Calculated properties

the gas-phase dissociative ionization e⁻ + SiCl(NHMe) → SiCl + NHMe⁺ (rearranged) + 2 e⁻ was studied in PBE0-D3(BJ)//ωB97X-D3(BJ) (remark: not checked against measurements), where its 0 K thermochemical limit for the reaction equals 10.24 eV. Within ωB97M(2)//PBE0-D3(BJ), gaseous Ge(nacnac)2 (nacnac: N,N'-dimethyl-2,4-pentanediiminato) (remark: a ground state's spin is unsure) is found to have a S–T gap (positive when the singlet is lower) of 2.0 kJ mol⁻¹. H2* → 2 H* on Mo(111) was studied in optB88-vdW//rev-vdW-DF2 (remark: the same calculation in rev-vdW-DF2 missed its lab check), where its forward activation barrier from the adsorbed reactant equals 0.12 eV and its E_a,app (from the gas-phase reactant) equals -0.07 eV. a near-interface C dangling bond with three Si back-bonds at Al2O3/4H-SiC(0001) (1.1 Å into the 4H-SiC from interface 2, the C face, (000-1), of 4H-SiC against Al2O3) was studied in HSE06 (remark: one site in one model), where its total spin magnetization in charge state +1 equals 0.00 μB, its nearest-neighbor distance of the C atom, to Si, charge state +1 equals 1.854 angstrom and its intrinsic atomic orbital charge, C atom, q = +1 equals -0.60 e. HF2⁻ attack on a B(OH)2-OB(OH)2 cluster representing B2O3 with B–O bond rupture in aqueous medium (3 further explicit waters, etchant at 1 mol/L, associative path) was studied in PBE0-D3(BJ)/SMD//B3LYP-D4 (remark: this method missed its lab check), where its Gibbs energy of activation at 25 °C taken as the largest increase from the reactants or any preceding minimum equals 49.8 kJ mol⁻¹ and its common logarithm of the transition-state theory (TST) rate per bond per second in 1 molar etchant at 25 °C equals 4.1. Within harmonic transition-state theory on rev-vdW-DF2, the surface step cyclo[CH(SiH2)CHCHCHCH]* → (Cp)* + SiH2* on the Ru/Si-terminated CsCl-type RuSi(110) surface (remark: this method missed its lab check on barriers) is found to have a base-10 logarithm of the forward reaction rate constant in s⁻¹ at 200 °C of 5.4, a base-10 logarithm of the forward reaction rate constant in s⁻¹ at 300 °C of 7.0, a base-10 logarithm of the forward reaction rate constant in s⁻¹ at 400 °C of 8.1 and a log10 of the reverse rate constant in s⁻¹ at 300 °C, per site at unit coverages of 11.3. An isolated 1.03 nm thick (110) slab of cubic AlPt in P2_13, #198 (18 atomic layers, both faces Al-terminated and cut 0.65 Å above the next Al/Pt layer) was studied in RPBE on rescaled r²SCAN geometries (remark: this method missed its lab check on elements' work functions), where its workfunction ϕ equals 4.50 eV. Within r²SCAN-D4//PBE0-D3(BJ), the gas-phase reaction TaMeCl4 → TaCl4 + Me is found to have a BDE at 298 K of 217.7 kJ mol⁻¹. The Si_i defect in β-silicon nitride (charge -3, spin 1/2, about C3h symmetry, nucleus: Si with 3 Si at 2.34 Å, part of the defect and with the most spin) was studied in HSE06 (remark: the isotropic part lacks core polarization), where its ²⁹Si principal hyperfine coupling constant (smallest in magnitude) equals 26.6 MHz, its intermediate-magnitude principal value of the ²⁹Si hyperfine tensor equals 26.6 MHz and its silicon-29 hyperfine interaction along the principal axis of strongest coupling equals -186 MHz. A freestanding 1.65-nm-diameter nanowire oriented along the [010] direction of orthorhombic nickel monosilicide in Pnma, #62 (60 atoms per repeat, as Ni30Si30) was studied in r²SCAN (remark: partly reconstructed from the ideal cut), where its Fermi-level DOS per atom equals 0.376 states/(eV atom). Within one-shot HSE06 on r²SCAN+rVV10 orbitals and geometries, a free-standing (-111) film of 6 cation layers cut from monoclinic (P21/c) HfO2 (bare, doped with 1 Ca for Hf and 1 O vacancy per 44 Å² cell, dopants in the middle layers) (remark: not checked against measurements) is found to have a solution energy (taking up rock-salt CaO and giving off monoclinic HfO2) of 1.495 eV per Ca. H_N in free-standing monolayer h-BN was studied in r²SCAN+rVV10 with spin–orbit coupling (remark: the conduction band edge is a weakly bound state; such values missed their lab check), where its transition level ε(+2/+1) measured down from the CBM equals 6.23 eV, its transition level ε(+1/0) measured down from the CBM equals 5.39 eV and its transition level ε(0/−1) measured down from the CBM equals 0.35 eV. Within HISS + transition-state theory with a kT/h prefactor, a three-coordinated Si dangling-bond site (all three neighbours Si) near the interface of HfO2/SiO2 on a Si(001) substrate (0.4 Å into the Si from interface 1, the upper (001) face of Si against SiO2, total charge +1, reaction: Si-H + H on an anion → bare Si + H2) (remark: one path at one site in one model; the reactants have a lower arrangement; the same calculation in HSE06 missed its lab check) is found to have a base-10 logarithm of the zero-point-corrected forward rate in s⁻¹ at 125 °C of -1.5 and a base-10 logarithm of the zero-point-corrected forward rate in s⁻¹ at 400 °C of 4.6. Within HSE06-D3(BJ)//r²SCAN+rVV10 with a CCSD(T) cluster correction, the reaction F* + H* → HF(g) (recombinative desorption) at neighbouring atoms of two dimers in one row (Ge-F and Ge-H) on H-terminated Si(001)-(2×1) except at the reaction site (2.36 nm² cell) (remark: not checked against measurements; a state with two lone dangling bonds may have a lower, spin-polarized form) is found to have a reaction energy, final state = products on the surface before desorption of 1.82 eV. Within HISS, the Ti_i defect in monoclinic hafnium oxide (net spin 1 μB at charge +1 and 0 μB at charge 0) (remark: the spin is unsure; such barriers missed their lab check, and real ones can be far lower) is found to have a classical barrier for electron capture at charge state +1 (configuration-coordinate diagram) of 0.01 eV and a nonradiative electron capture barrier in the Marcus approximation, charge state +1 before capture of 0.01 eV. One CO2 molecule in organosilicate glass (SiCOH) with CH2 as a quarter of its bridges (modelled as Si32C16O48H32) was studied in transition-state theory on r²SCAN+rVV10 (remark: not checked against measurements; the glass is a bond-switching model; uncertain by an order of magnitude or more; a real film may be far more permeable; in some cells a lower path may be missing), where its base-10 logarithm of the dilute-gas permeability P in mol/(m s Pa) at 200 °C, median across 5 cells equals -19.4 and its base-10 logarithm of the dilute-gas permeability P in mol/(m s Pa) at 400 °C, median across 5 cells equals -18.1.